Calculated properties

r2SCAN meta-GGA predicts that Si-terminated fluorite CoSi2(111) with an ordered adlayer of one O atom per primitive surface cell (cut with its top layer 0.77 Å above the next (Co) layer, primitive surface cell) (remark: the layer's order was imposed) has a mean Co-O bond length between added atoms and substrate of 2.00 Å and a mean Si-O bond length between added atoms and substrate of 1.59 Å.